When cubic gallium(III) nitride (biaxially strained by +1.2% in the (110) plane) is calculated with Stillinger-Weber (force field), the energy relative to the unstrained cell is 4.012 meV/atom and the mean in-plane stress, positive in tension is 4.628 GPa. We ran HSE on orthorhombic ordered ZrTaSi0.5Ge0.5 [Imma, orthorhombic] and found that its volume is 18.3 Å³/atom. We ran GGA-PBEsol on monoclinic LuScO3 (lutetium scandate) [P2_1/m, monoclinic] (remark: without LO-TO splitting) and found that its highest zone-center phonon frequency is 602 cm-1. We ran r²SCAN on rhombohedral ordered InAs0.75Sb0.25 [R3m, rhombohedral] (biaxially strained by -0.5% in the (0001) plane) and found that its volume is 29.9 Å³/atom. We ran r²SCAN on tetragonal CuK5O2Te [P4/mmm, tetragonal] and found that its volume is 28.8 Å³/atom. We ran r²SCAN on monoclinic Ga2InBSb4 [Pm, monoclinic] and found that its formation energy is 0.06 eV/atom. When HfGaSe [P4/nmm] is calculated with GGA-PBEsol, the volume is 18.3 Å³/atom. We ran GGA-PBEsol on Na4ZnAs2 [R-3m] and found that its hole mass (harmonic mean over directions) is 0.662 m_e, its shear modulus (Hill average) is 10.67 GPa, its Young's modulus (Hill average) is 27.67 GPa, its elastic constant C11 is 44.97 GPa and its elastic constant C12 is 11.11 GPa. We ran r²SCAN on triclinic ordered Mg0.2Cd0.8Se0.8S0.2 [P1, triclinic] and found that its calculated band gap is 1.54 eV. We ran GGA-PBEsol on ilmenite-type ZnGeO3 [R-3] (-2.4% biaxial strain in the (0001) plane) and found that its lowest optical phonon at the zone centre (negative if imaginary) is 133.2 cm⁻¹, its mean electronic relative permittivity is 4.340, its long-wavelength refractive index (mean over directions) is 2.083 and its birefringence (extraordinary less ordinary index) is -0.009. When monoclinic In3PS3 [Cm, monoclinic] is calculated with HSE, the volume is 27.2 Å³/atom. When 1T-hafnium diselenide (+1% [0001] uniaxial strain) is calculated with PET-OMat-S+D3(BJ) (machine-learned potential), the energy relative to the unstrained cell is 0.328 meV/atom and the uniaxial stress, positive in tension is 0.428 GPa. We ran GGA-PBEsol on monoclinic Bi2In6SbTe2Se [Cm, monoclinic] (remark: doubtful: the cell and its end members may not have kept one structure) and found that its energy of mixing from In6Sb3Te2Se and In6Bi3Te2Se in the C2/m structure is -0.555 meV/atom. When orthorhombic Mo7Ti [Cmmm, orthorhombic] is calculated with r2SCAN+D3(BJ)-ATM, the volume is 15.5 Å³/atom. We ran DFT-LDA on tetragonal SnCdAu2S4 [I-42m, tetragonal] and found that its formation energy is -0.28 eV/atom. We ran TM on cubic InBa3O [Pm-3m, cubic] and found that its density of states within about 0.4 eV of the Fermi level is 0.800 states/eV per atom. We ran GGA-PBEsol on MgWSe4 [P2/c] and found that its bulk modulus is 57 GPa. When tetragonal AuVHf2 [P4/mmm, tetragonal] is calculated with HSE12s, the calculated band gap is 0.00 eV. We ran PET-OMAD-S+D3(BJ) (machine-learned potential) on cubic InAuTi [F-43m, cubic] and found that its bulk modulus is 127 GPa. We ran MS1 on monoclinic ordered Ba0.5Sr0.25Ca0.25O [P2/m, monoclinic] (shear strain of +5.4% between the [100] and [010] directions) and found that its energy relative to the unstrained cell is 7.399 meV/atom and its shear stress is 2.367 GPa. We ran GGA-PBEsol on rhombohedral ordered Cd0.5Mg0.5S0.5Se0.5 [R3m, rhombohedral] (biaxially strained by +1.5% in the (0001) plane, cell otherwise fixed) (remark: doubtful) and found that its mean electronic relative permittivity is 5.678 and its long-wavelength refractive index (mean over directions) is 2.383. When monoclinic ordered Mg0.75Zn0.25Te [Cm, monoclinic] is calculated with MACE-MPA-0+D3(BJ) (machine-learned potential), the formation energy is -0.69 eV/atom. When TiVTa6 [P4/mmm] is calculated with r2SCAN+SOC, the volume is 17.4 Å³/atom. We ran DFT-LDA on orthorhombic ordered BaPdSi0.5Ge2.5 [Amm2, orthorhombic] and found that its volume is 20.3 Å³/atom. We ran HSE on Ni6GaAs [P4/mmm] and found that its calculated band gap is 0.00 eV. We ran HSE on half-Heusler PtTiGe (biaxially strained by +3% in the (110) plane) and found that its calculated band gap is 1.31 eV. We ran r²SCAN on cubic Ni3Cr [Pm-3m, cubic] (with the lattice vectors of CrIr3) (remark: doubtful: the cells may be in different spin or electronic states, so their differences needn't come from the stated change; without LO-TO splitting) and found that its highest zone-center phonon frequency is 190 cm-1. When tetragonal Ba2As [I4/mmm, tetragonal] (biaxially strained by -1.5% in the (100) plane) is calculated with HSE, the lowest optical phonon at the zone centre (negative if imaginary) is -35.80 cm⁻¹. We ran GGA-PBEsol on tetragonal AuLaCa2Ba [P4/mmm, tetragonal] and found that its lowest optical phonon at the zone centre (negative if imaginary) is 22.82 cm⁻¹. We ran optB86b-vdW on BaY2Se3 [P-3m1] and found that its volume is 26.7 Å³/atom. We ran M06-SX on tetragonal AlIn2P2As [I-4m2, tetragonal] (biaxially strained by -0.8% in the (001) plane) and found that its calculated band gap is 1.85 eV. When trigonal ordered ZrS0.5Se0.5Te [P3m1, trigonal] (-0.8% [11-20] uniaxial strain) is calculated with r2SCAN+D3(BJ), the mean transverse strain is 0.232 %.